As measured, unstrained SiO2 (low quartz, P3121) has a thermal conductivity of 10.4 W/(m K) (single crystal, along c, 298 K). As measured, unstrained SiO2 (quartz, P3121) has a thermal conductivity of 7.7 W/(m K) (at Earth-surface temperature). As measured, unstrained SiO2 (α-quartz, P3121) has a thermal conductivity of 6.8 W/(m K) (single crystal, in the basal plane, 273 K). According to r2SCAN, quartz (SiO2) in P3221 (uniaxial [0001] strain of +0.5%) has a lowest optical phonon at the zone centre (negative if imaginary) of 128.9 cm⁻¹, a mean lattice thermal conductivity at 300 K of 6.573 W/(m K), a lattice thermal conductivity across the c axis at 300 K of 5.163 W/(m K), a lattice thermal conductivity along the c axis at 300 K of 9.393 W/(m K) and a mean lattice thermal conductivity at 300 K with a single isotope of each element of 6.588 W/(m K). At the r2SCAN level, BaPtF6 in R-3m (remark: doubtful) shows a lowest optical phonon at the zone centre (negative if imaginary) of -52.05 cm⁻¹. According to SevenNet-l3i5 (machine-learned potential), CsIrS2 in P-3m1 has a lowest optical phonon at the zone centre (negative if imaginary) of 46.99 cm⁻¹. According to PBEsol, La2SH4 in R-3m (keeping the Ac2SH4 lattice) has a lowest optical phonon at the zone centre (negative if imaginary) of 71.91 cm⁻¹, a mean electronic relative permittivity of 7.016, a long-wavelength refractive index (mean over directions) of 2.649 and a birefringence (extraordinary less ordinary index) of -0.094. According to PBEsol, NiZnGa in Pmmm has a lowest optical phonon at the zone centre (negative if imaginary) of 103.2 cm⁻¹. At the HSE06 level, La3FeBi in R3m shows a lowest optical phonon at the zone centre (negative if imaginary) of -73.84 cm⁻¹. According to PBEsol, AlPt2Zn2Ga2 in R-3m has a lowest optical phonon at the zone centre (negative if imaginary) of 16.00 cm⁻¹. At the PBEsol level, Ni3S in Cmcm (under biaxial strain of +1.5% in the (001) plane) shows a lowest optical phonon at the zone centre (negative if imaginary) of 73.77 cm⁻¹. According to PET-OMat-S (machine-learned potential), SrAl2P2 in R-3m (keeping the SrIn2P2 lattice) has a lowest optical phonon at the zone centre (negative if imaginary) of 89.78 cm⁻¹. At the HSE06 level, Sr2Ca4TeSe5 in C2 shows a lowest optical phonon at the zone centre (negative if imaginary) of 82.32 cm⁻¹. According to PBEsol, Ti4GaSn in P-6m2 has a lowest optical phonon at the zone centre (negative if imaginary) of 76.49 cm⁻¹. At the r2SCAN level, ScIn2S4Br in C2/m shows a lowest optical phonon at the zone centre (negative if imaginary) of -114.9 cm⁻¹. According to r2SCAN, Mn2Sn in P4/nmm (remark: doubtful) has a lowest optical phonon at the zone centre (negative if imaginary) of 75.57 cm⁻¹. At the PBEsol level, alpha-Ta2C in P-3m1 (+0.8% biaxial strain in the (11-20) plane) shows a lowest optical phonon at the zone centre (negative if imaginary) of 122.8 cm⁻¹. At the PBEsol level, Ti3TaSi2 in Cmmm shows a lowest optical phonon at the zone centre (negative if imaginary) of 160.9 cm⁻¹, an electron-phonon coupling constant λ of 0.472 and an electrons' mean free path at 300 K of 2.940 nm. At the PBEsol level, TiIrSi2 in Pmc21 shows a lowest optical phonon at the zone centre (negative if imaginary) of 83.48 cm⁻¹, an electron-phonon coupling constant λ of 0.520 and an electrons' mean free path at 300 K of 2.865 nm.